Calculated properties

Task: estimate the DFT (PBEsol) result for substitutional hydrogen on the phosphorus site (H_P) in zinc-blende BP (charge state -1, 1 unpaired electron, off-center H) (remark: from a small supercell, whose images affect the defect strongly).
Answer: shortest H–B distance among the neighbors of H and of its initial site 1.19 Å, H–B stretching force constant for the nearest B among the neighbors of H and of its initial site 21.4 eV/Å², hydrogen–boron separation (2nd closest B atom neighbouring H or its initial position) 2.48 Å, k_stretch(H–B) for the 2nd nearest B neighbouring H or its starting site 0.4 eV/Å², interatomic distance between H and the 3rd through 4th nearest of the boron atoms neighboring it or its unrelaxed position 2.53 Å and k_stretch(H–B) for the 3rd–4th closest B to H among those adjacent to it or to its initial site 0.3 eV/Å²

Task: estimate the B3LYP-D4/C-PCM result for aqueous Si-O scission with HF as the etching species (Si(OH)2F-OSi(OH)3 cluster for SiO2) (no further explicit waters, etchant at 1 mol/L, associative path) (remark: this method missed its lab check).
Answer: ΔG(lower → upper point) at T = 25 °C using the barrier-determining pair from ωB97M-V 105.7 kJ mol⁻¹

Q: What does ωB97M(2) with measured sublimation enthalpies and rev-vdW-DF2's formation energy of the solid give for the reaction Ni(iPr-amd)2(g) + Al(CH3CH(CH2)CH3)3(g) → NiAl(s) + HiPr-amd(g) + 2 CH3C(CH2)CH3(g) + CH3CHCH2(g) + 2 CH3CCH(g) + CH3CN(g) + HCN(g) + 9/2 H2(g) (HiPr-amd: N,N'-diisopropylacetamidine, iPr-amd: N,N'-diisopropylacetamidinate) (remark: the same calculation in ωB97M-V missed its lab check)?
A: The change in enthalpy on reaction, ΔH, at 298 K is 7.25 eV.

Q: What does ωB97M-V/SMD//B3LYP-D4 give for aqueous-phase OH⁻ attack cleaving the Ta–N linkage of the TaO(OH)2-NHTaO(OH)2 cluster representing an oxidized tantalum nitride surface (3 more waters included explicitly, 1 mol dm⁻³ etchant, proceeds by hydrolysis) (remark: this method missed its lab check; the metal has fewer neighbors than in many solids, so may react far more easily than its film; the metal may hold too few waters; ωB97M-V's barriers on metals are below measured ones; forms with a further bridge, which can be much lower, were left out)?
A: The gas-phase electronic component of the free-energy barrier at 25 °C is 51.3 kJ mol⁻¹, the continuum solvation term of the activation Gibbs energy ΔG‡ at 25 °C is -1.4 kJ mol⁻¹, the ΔZPVE term in ΔG‡ (25 °C) is -6.8 kJ mol⁻¹ and the thermal contribution to the activation enthalpy (excluding zero-point energy) at 25 °C is 0.2 kJ mol⁻¹.

Q: What does HSE06 on r²SCAN geometries give for an O atom (bonded to 2 In and 2 Zn; 2.70 Å from the defect) at an O vacancy holding one H (charge -1; as H on metal; the missing O was bonded to 1 In and 3 Zn; nearest metals Zn at 1.3 Å, In at 2.0 Å, Zn at 2.1 Å, Zn at 2.3 Å and Zn at 3.1 Å) in a-InZnO (In:Zn = 1:3) (remark: such values missed their lab check; a learned potential made the glass; it may ionize in a larger cell; metals trap two of the electrons, and in HSE06 such forms are almost never as stable as charge +1; the sign means little, as η is near 1)?
A: The ¹⁷O quadrupolar coupling constant C_Q is -2.77 MHz.

Q: What does one-shot HSE06 on r²SCAN+rVV10 orbitals and geometries give for bulk body-centred tetragonal (P42/mnm) ZnO (remark: not checked against measurements)?
A: The energy referenced to the bulk hexagonal wurtzite (P63mc) crystal is 50.7 meV per cation.

Q: What does r²SCAN with HSE06 band edges give for Sn on Mg's site in MgZnO2 in Pmc21 (an ordered alloy) (remark: an unsure finite-size correction; a charge may not be stable)?
A: The ZPL position for hole capture by a center of charge +1 is 2.71 eV, the structural relaxation energy after a defect of charge +1 captures a hole is 0.71 eV, the ⟨ħω⟩ (h⁺ capture, initial q = +1) is 68 meV, the lower-bound Huang-Rhys factor for capture of a hole by the defect with charge +1 is 10.5, the classical hole capture barrier from the configuration coordinate diagram (initial charge +1) is 1.40 eV and the photoluminescence linewidth at 300 K for recombination of a valence-band hole with the defect in charge state +1 is 0.56 eV.

Q: What does harmonic transition-state theory on optB88-vdW//rev-vdW-DF2 give for the reaction (CH3)2NNH2* → N(CH3)2* + NH2* on Ru(0001) precovered with 1.3 cod per nm² (1.59 nm² cell, cod: 1,5-cyclooctadiene) (remark: the same calculation in rev-vdW-DF2 missed its lab check on clean surfaces' barriers; any barrier to entering the layer is left out; may be too fast, as any rise to the separated fragments isn't counted)?
A: The log10 of the reactive sticking coefficient at 300 °C, neglecting site blocking by the layer is 0.0.

Q: What does DFT (PBEsol) give for BaZrO3 (perovskite, 8 f.u.) with 1 Sc-for-Zr and 1 Nb-for-Zr substitutions (lowest-energy configuration found, zero stress, space group C2/m, pseudocubic axes with a ≤ b ≤ c) (remark: the same calculation in r2SCAN+rVV10 missed its lab check)?
A: The wavenumber of the soft transverse optical phonon polarised along a is 107 cm⁻¹, the b-axis soft-mode frequency is 92 cm⁻¹, the frequency of the soft mode polarized along c is 92 cm⁻¹, the a-axis soft-mode contribution normalized to the a-axis ionic dielectric constant is 0.52, the relative contribution of the soft mode to the lattice dielectric constant along b is 0.27 and the c-axis soft-mode contribution normalized to the c-axis ionic dielectric constant is 0.27.

Q: What does r²SCAN+rVV10 give for the reaction O-Sb(OEt)2* + H2S → O-Sb(OEt)(SH)* + EtOH (co-reactant's ligand exchange; following O-H* + Sb(OEt)3 → O-Sb(OEt)2* + EtOH; the grafted Sb is bonded to one O of the surface) on hydroxylated α-cristobalite SiO2(101) with 4.9 single silanols per nm² (surface supercell of 1.63 nm²) (remark: this method missed its lab check on barriers)?
A: The Ea from the adsorbed state is 0.39 eV, the ΔETS with reactants at infinite separation as reference is -0.05 eV, the energy barrier of the reverse surface reaction, from adsorbed products is 0.05 eV and the overall reaction barrier, maximum energy rise from any state to a subsequent state, including product desorption is 0.47 eV.

Q: What does DD-RSH-CAM give for interstitial As in GaAlSb2 in P-4m2 (an ordered alloy)?
A: The d_min(As–Ga), q = +1 is 2.37 Å and the d_min(As–Ga), q = -1 is 2.39 Å.

Q: What does DD-r²SCAN + one-dimensional multiphonon theory with HSE06 coupling give for substitutional iron on the titanium site (Fe_Ti) in anatase TiO2 in I4_1/amd, #141 (total magnetic moment 3 μB for q = +1 and 4 μB for q = 0) (remark: the same atoms are lower as another defect; from an extrapolated curve; other routes probably dominate; such values missed their lab check badly, and real capture can be far faster)?
A: The direct multiphonon electron capture cross-section at 300 K, charge state +1 is 8.1e-24 cm².

Task: estimate the RPBE//r²SCAN+rVV10 result for the etch step (*Ge)(*Si)(*SiH)GeH + H(g) → (*Ge)(*SiH)GeH2 + *Si• (H• breaking the Ge-Si back bond, from the Ge side) on (100)-oriented Si0.5Ge0.5 with a 2×1 surface whose dimer atoms each carry one H (at a site with one Ge that starts bonded to H at 1.54, Si at 2.40, Si at 2.46 and Ge at 2.44 Å, whose 2.40 Å bond breaks, 1.22 nm² cell) (remark: not checked against measurements; one random arrangement of the alloy).
Answer: product energy minus the sum of the isolated reactant energies -0.81 eV

Q: What does r²SCAN on HSE06 geometries give for substitutional palladium on the silicon site (Pd_Si) in β-Si3N4 (charge -3, spin 1/2, about C1 symmetry, nucleus: N with 2 Si at 1.63 to 1.65 Å and 1 Pd at 2.01 Å, 2.01 Å from the atom with the most spin)?
A: The ¹⁴N nuclear quadrupole coupling constant is -1.58 MHz and the site spin magnetisation (Voronoi-cell integration) is 0.049 electrons.

Task: estimate the r²SCAN+rVV10 result for a surface Zr atom (bonded to 6 O, and to O of the adsorbate; 1.2 Å below the adsorbate-free surface's top heavy atom) beside reacted SiMe3(OH) (split into C3H9OSi (on Zr) and H (on O)) on clean monoclinic ZrO2(-111) surface (adsorbate coverage of 0.75 per nm²) (remark: other products may be lower).
Answer: smallest bond length d(Zr–O) 2.13 Å, d_max(Zr–O) 2.35 Å and r(Zr_surf–O_ads) 2.00 Å

Q: What does LDA on r²SCAN+rVV10 geometries give for an unsupported (100) nanosheet comprising 6 cationic layers of orthorhombic Pca21-ZrO2 (polar c axis, 1×2 cell, bare, Ce-doped with 1 Ce replacing Zr per 51 Å² cell, dopants in the second cation layer) (remark: not checked against measurements)?
A: The solution energy per Ce, taking up fluorite CeO2 and giving off monoclinic ZrO2 is 0.429 eV per Ce and the ΔE_vac(doped) − ΔE_vac(undoped) with ΔE_vac taken as dopant-side face minus far face is -0.05 eV.

Task: estimate the r²SCAN+rVV10 result for a Cl atom (in Cl3Si; bonded to Si, and to W of the surface; one of 2 alike) of the adsorbed product of the step SiCl4 → SiCl3* + Cl* on clean W(110) (adsorbate coverage of 0.88 per nm²) (remark: the product may have lower forms).
Answer: Cl-Si bond distance 2.20 Å, length of the Cl-W bond to the substrate 2.58 Å and z − z(top heavy atom of the adsorbate-free surface) 2.7 Å

Task: estimate the r²SCAN+rVV10 result for the reaction Si-OH + H2S → Si-SH + H2O of one molecule with one Si-OH bond in amorphous SiO2 with one OH group per six Si atoms (Si36O75H6 model) (at a representative 1.62 Å Si–O bond, with the attacked Si coordinated by 4 O, and the leaving O by 1 H and 1 Si at 114° to that bond) (remark: this method missed its lab check on reaction energies; the glass is a bond-switching model).
Answer: Gibbs energy of reaction ΔrG (25 °C, by-product as a free gas, all partial pressures 1 bar) 0.75 eV, Gibbs energy of reaction ΔrG (400 °C, by-product as a free gas, all partial pressures 1 bar) 0.73 eV and Gibbs energy of reaction ΔrG (900 °C, by-product as a free gas, all partial pressures 1 bar) 0.71 eV

Q: What does r2SCAN meta-GGA give for an O atom (bonded to 3 Ga; to 4 Ga without the defect; 2.64 Å from the defect) at an O vacancy with one H 2.8 Å away (charge -1; as H on metal; the missing O was bonded to 3 Ga; the metals nearest to the vacant site are Ga at 1.5 Å, Ga at 1.6 Å, Ga at 2.3 Å, Ga at 2.9 Å and Ga at 3.1 Å) in a-GaZnO (Ga:Zn = 5:1) (remark: such values missed their lab check; a learned potential made the glass; metals trap two of the electrons)?
A: The ¹⁷O quadrupolar coupling constant C_Q is 3.36 MHz and the quadrupole asymmetry parameter η is 0.54.

Task: estimate the r²SCAN-D4//ωB97X-D3(BJ) result for the gas-phase ion-pair formation e⁻ + TiCl4(thf) → TiCl4⁻ + THF⁺ + e⁻ (thf: tetrahydrofuran) (remark: not checked against measurements).
Answer: Eth (thermochemical, 0 K) 7.05 eV

Q: What does PBEsol ΔSCF on r²SCAN+rVV10 geometries give for a C atom (in C5H5; bonded to H and 2 C, and to Pd of the surface; one of 5 alike) of reacted MgCp2 (split into C5H5Mg (on Pd) and C5H5 (on Pd)) on bare Pd(111) (coverage 0.95 per nm²) (remark: not checked against measurements; other products may be lower)?
A: The core-level C 1s binding-energy shift (relative to C bonded to H, 2 C and Mg in gaseous MgCp2, after adding the adsorbate-free surface's work function) is -0.51 eV.

Task: estimate the r²SCAN on r²SCAN+rVV10 geometries result for an unsupported (100) nanosheet comprising 6 cationic layers of orthorhombic Pca21-Hf0.5Zr0.5O2 (polar axis c, Hf and Zr in alternate planes, 1×2 cell, bare, doped with 1 La for Hf and 1 F for O per 51 Å² cell, dopants in the second cation layer at the face with the lower vacuum level before doping) (remark: the same calculation in r2SCAN+rVV10 missed its lab check).
Answer: dopant segregation energy (mid-film reference, negative when segregation is favored) -0.437 eV per La

Task: estimate the HSE06 hybrid DFT result for interstitial Co in alpha-Al2O3 in R-3c (charge 0, spin 1/2, about C1 symmetry, nucleus: O with 4 Al at 1.84 to 1.94 Å, 2.53 Å from the atom with the most spin) (remark: this charge is never the stable one).
Answer: atomic p spin population ρp (PAW sphere) -0.018 electrons

Q: What does binary-encounter-Bethe (BEB) theory on G0W0 levels//ωB97X-D3(BJ) give for gaseous AlF2Cl (name: chlorodifluoroaluminium) (remark: not checked against measurements)?
A: The total EI cross section (200 eV) is 6.35 Å², the total EI cross section (500 eV) is 3.93 Å² and the total EI cross section (1000 eV) is 2.44 Å².

Task: estimate the r2SCAN meta-GGA result for Mo3Al in Pm-3n (Cr3Si-type structure, in tension along [110], other stresses relaxed).
Answer: lateral strain normal to both the tensile axis and [001] at 15% elongation -4.8 %, lateral strain normal to both the tensile axis and [001] at 17.5% elongation -5.5 %, lateral strain normal to both the tensile axis and [001] at 20% elongation -6.1 %, lateral strain normal to both the tensile axis and [001] at 22.5% elongation -6.8 %, lateral strain normal to both the tensile axis and [001] at 25% elongation -7.3 % and lateral strain normal to both the tensile axis and [001] at 27.5% elongation -7.9 %

Q: What does transition-state theory with Eckart tunneling on CCSD(T)//ωB97X-D3(BJ) give for the homogeneous gas-phase protolytic reaction between Si(CH3)2(OCH3)2 and CH3OH producing Si(CH3)(OCH3)3 and CH4 (remark: the same calculation in ωB97M-V missed its lab check on rates)?
A: The log10 k at 100 °C (high-pressure limit, k in cm³ molecule⁻¹ s⁻¹) is -38.8, the log10 k at 200 °C (high-pressure limit, k in cm³ molecule⁻¹ s⁻¹) is -33.9, the log10 k at 300 °C (high-pressure limit, k in cm³ molecule⁻¹ s⁻¹) is -30.6 and the log10 k at 400 °C (high-pressure limit, k in cm³ molecule⁻¹ s⁻¹) is -28.2.

Task: estimate the HSE06-D3(BJ)//r²SCAN+rVV10 with a CCSD(T) cluster correction result for the reaction H(g) + F* → HF(g) (abstraction by a radical) at a surface Ge atom on Ge(111) surface with F termination (surface supercell of 1.25 nm²) (remark: not checked against measurements).
Answer: E_ads of the unreacted molecule (negative = bound) -0.01 eV, reaction energy from separated reactants to separated products -1.44 eV, reaction energy from separated reactants to adsorbed products, before desorption -1.78 eV and product desorption energy 0.34 eV

Task: estimate the RPBE//rev-vdW-DF2 result for the reaction AlH(CH3)2* → AlH(CH3)* + CH3* on Al-terminated γ-TiAl(110) precovered with 4.4 N(CH3)2 per nm² (A = 1.37 nm²) (remark: the layer rearranges into a higher form than its reference, and a lower one may exist; only an estimate, as no saddle converged; the clean surface's value is doubtful; further bonds break past the saddle).
Answer: ETS(covered) − ETS(clean), both relative to the gas phase 1.96 eV

Task: estimate the rev-vdW-DF2 on r²SCAN+rVV10 geometries result for one NO molecule in As2Se3 glass (diffusion bottleneck in a single cell, its center 2.4 Å from the closest atom of the guest-free glass, closest contact d(N–Se) = 2.61 Å) (remark: not checked against measurements; a learned potential made the glass; the search can miss sites where the gas takes an electron or reacts).
Answer: permeation activation energy EP (maximum along the most favorable pathway through the glass, measured from the free gas) 0.39 eV and overall diffusion barrier along the optimal minimum-energy path (MEP) through the glass, referenced to the lowest-energy site 0.83 eV

Task: estimate the r²SCAN+rVV10 result for one calcium atom on free-standing monolayer 1H-WS2 with oxygen in place of one sulfur of the upper face (adsorbed from above, 81-atom sheet supercell) (remark: the spin state depends on the k-mesh).
Answer: E_HOMO − E_vac (atom side) -3.65 eV and E_LUMO − E_vac (atom side) -3.57 eV

Task: estimate the r²SCAN on HSE06 geometries result for a pair made of substitutional titanium on the silicon site and substitutional chlorine on the carbon site (Ti_Si–Cl_C) in 4H-SiC in P6_3mc, #186 (4H polytype, charge +2, spin 1/2, on the quasi-cubic site of C and the quasi-cubic site of Si, about Cs symmetry, nucleus: C with 3 Si at 1.82 to 1.85 Å and 1 Ti at 2.03 Å, 2.03 Å from the atom with the most spin, mean of 2 alike).
Answer: site spin magnetisation (Voronoi-cell integration) 0.029 electrons

Task: estimate the r2SCAN meta-GGA result for an O atom (bonded to 2 In and 2 Ga; 3.48 Å from the defect) at interstitial H (charge -1; as a hydroxyl; nearest metals Ga at 2.5 Å, Ga at 2.5 Å, Ga at 2.8 Å, In at 2.8 Å and In at 3.0 Å) in a-In–Ga–Zn–O with cation ratio In:Ga:Zn = 1:2:1 (remark: not checked against measurements; a learned potential made the glass; it may ionize in a larger cell; metals trap two of the electrons, and in HSE06 such forms are almost never as stable as charge +1; includes a lasting rearrangement of the glass; without the cell's charged background, about 0.2 eV higher per unit of positive charge; with the core hole its sign may differ).
Answer: initial-state chemical shift of the O 1s binding energy from its mean in the defect-free film -0.32 eV and O 1s binding energy shift without final-state effects, relative to the same atom in the absence of the defect 0.09 eV